Computed values

α-cristobalite SiO2(101) surface with 4.9 single silanol groups per nm², O atom (in Cl2HO3Si; bonded to H and O; accepting an H bond from O, donating an H bond to O) of the adsorbed product of the step O-SiHCl2* + O3 → O-SiCl2(OOOH)* (earlier: SiHCl3 binds at O-H and loses Cl as HCl), coverage 0.61 per nm² | r2SCAN ΔSCF on r2SCAN+rVV10 geometries (remark: not checked against measurements; the product may have lower forms) | initial-state (IS) contribution to the O 1s core-electron binding energy (CEBE) shift from O bound to another O atom in gaseous O3 -0.82 eV